First-principles data

Crystal & System & Functional & Shortest bond from adsorbate O to surface Ru [Å] \\
\hline
O atom on Ru(10$\bar{1}$5) precovered with 2.4 N,N′-dimethylacetamidinate (Me-amd) groups per nm² & 1.69 nm² cell, Me-amd: N,N'-dimethylacetamidinate & rev-vdW-DF2 & 1.90 \\